Q: What does DFT-HSE06 give for Sn₃PbSeS₃ (Imma, orthorhombic) (remark: doubtful: it includes the strain energy of another functional's geometry)?
A: The ΔE relative to the P4/mmm configuration is -3.683 meV atom⁻¹.